First-principles data

amorphous form of InGaZnO4, O atom (bonded to 2 In and 1 Ga; to 2 In and 2 Ga without the defect; 3.72 Å from the defect) at interstitial H (charge +1; as a hydroxyl; nearest metals Ga at 2.3 Å, In at 2.6 Å, Ga at 2.6 Å, Zn at 2.7 Å and Ga at 2.9 Å)
functional: DFT-r2SCAN
remark: such values missed their lab check; a learned potential made the glass
¹⁷O quadrupolar coupling constant C_Q: 3.49 MHz
η (EFG): 0.49

lone Ru adatom at an A step (square microfacet) of Ru(0001), with Zn at every third step-edge site
functional: r2SCAN+rVV10
remark: this method missed its lab check on barriers; the adatom is metastable, as it's lower once it enters or rearranges the surface; the slab's magnetism may be an artefact; the added element's arrangement is assumed
terrace hopping barrier, upper terrace: 0.623 eV
diffusion barrier for hopping along the lower step edge: 1.372 eV
downhill hopping barrier across the step, from the upper edge: 0.863 eV
ESB for a descending hop (descent transition state relative to terrace transition state): 0.564 eV
step-down diffusion barrier via atomic exchange, relative to the upper-edge site: 0.446 eV
ESB for descent by exchange (descent transition state relative to terrace transition state): 0.146 eV